At the PET-OMat-S (machine-learned potential) level, a neutral Ta vacancy defect in TaNb3N4 in No. 25 (vs. pure elements, 32 atoms/cell) shows an E_form of 1.50 eV.
According to GGA-PBEsol, a neutral Ni-on-Si antisite defect in CoNi3Si8 in No. 221 (vs. pure elements, 24 atoms/cell) has an E_form of 0.51 eV.
At the MACE-MPA-0 (machine-learned potential) level, a neutral Zn vacancy defect (next to 1 S and 3 Se) in Cd3Zn3S4Se2 in No. 156 (vs. pure elements, 36 atoms/cell) shows an E_form of 2.97 eV.
At the GGA-PBEsol level, a neutral Se-on-Hg antisite defect (next to 4 Te) in Hg2ZnSeTe2 in No. 44 (vs. pure elements, 30 atoms/cell) shows an E_form of 1.52 eV.
According to r²SCAN, a neutral P-on-Al antisite (next to 2 As and 2 P) in Al5P4As in Cm (30-atom cell, from the pure elements) has an E_form of 3.33 eV.
According to GGA-PBEsol, a neutral Ag vacancy defect (next to 12 Ag) in Ag3In in No. 164 (36-site supercell, μ_Ag at the Ag-rich limit) has an E_form of 1.11 eV.
At the GGA-PBE level, neutral interstitial H in BST 50/50 (BaSrTi2O6) in No. 123 (vs. pure elements, 30 atoms/cell) shows an E_form of 2.62 eV.
At the GGA-PBE level, a neutral Mg-on-Cd antisite defect (site 3 of 4) in MgCd4Se5 in No. 8 (vs. pure elements, 30 atoms/cell) shows an E_form of -1.25 eV.
According to MACE-MPA-0 (machine-learned potential), a neutral Ta-on-Li antisite (site 2 of 3) in Li5TaO5 in C2/m (33-atom cell, from the pure elements) has an E_form of 4.27 eV.
At the GGA-PBEsol level, a neutral native Mg interstitial in rubidium magnesium hydride (RbMgH3) in No. 221 (vs. pure elements, 40 atoms/cell) shows an E_form of 4.93 eV.
At the PBE+D3(BJ) level, a neutral Zn-on-Sn antisite defect (site 2 of 2) in MgZnSn2O6 in No. 146 (vs. pure elements, 40 atoms/cell) (remark: doubtful: it includes the strain energy of another functional's geometry) shows an E_form of 3.49 eV.
At the r²SCAN level, a neutral Hf-on-Ti antisite (site 1 of 2) in Hf2Ti3CN4 in R-3m (40-atom cell, from the pure elements) (remark: doubtful) shows an E_form of -0.01 eV.